BaSbO₂Br (space group Cmcm); r²SCAN; density: 5.50 g/cm³; energy above competing phases: -60 meV/atom; cohesive energy: 4.53 eV/atom
RbBiSbF₇ (space group Pmn2₁); r²SCAN; density: 5.18 g/cm³; energy above competing phases: 43 meV/atom; cohesive energy: 3.82 eV/atom
ScRh₃Ir₂ (space group R-3m); r²SCAN; density: 14.08 g/cm³; cohesive energy: 6.23 eV/atom; states at Fermi level: 0.806 per eV per atom
NiPb (space group P6₃/mmc); r²SCAN; density: 11.83 g/cm³; energy above competing phases: 72 meV/atom; cohesive energy: 3.66 eV/atom; states at Fermi level: 0.52 per eV per atom
Rb₂P₂S₆ (space group Immm); r2SCAN+rVV10; density: 2.65 g/cm³; energy above competing phases: -69 meV/atom; cohesive energy: 3.54 eV/atom
NbP₃ (space group Pnma); r²SCAN; density: 4.68 g/cm³; energy above competing phases: 119 meV/atom; cohesive energy: 4.61 eV/atom; states at Fermi level: 0.05 per eV per atom
AuCu3-type LaBi₃; r2SCAN+rVV10; density: 10.32 g/cm³; energy above competing phases: 20 meV/atom; cohesive energy: 3.60 eV/atom; states at Fermi level: 0.54 per eV per atom
MgPtSn (space group R-3m); r²SCAN; density: 8.88 g/cm³; energy above competing phases: 59 meV/atom; cohesive energy: 4.22 eV/atom; states at Fermi level: 0.31 per eV per atom
AcPd₃ (space group P6₃/mmc); r²SCAN; density: 11.29 g/cm³; energy above competing phases: 4 meV/atom; cohesive energy: 4.70 eV/atom; states at Fermi level: 0.36 per eV per atom
GaTeCl (space group Pnnm); vdW-DF3-opt2; density: 4.51 g/cm³; energy above competing phases: -49 meV/atom; vs measured: GaTeCl (phase not stated): density 4.17 g/cm³
Tl₅(HPO₃)(PO₄) (space group P1); r2SCAN+rVV10; density: 7.08 g/cm³; energy above competing phases: 55 meV/atom; cohesive energy: 4.27 eV/atom
AuOBr (space group C2/c); r2SCAN+D4; density: 7.63 g/cm³; energy above competing phases: 51 meV/atom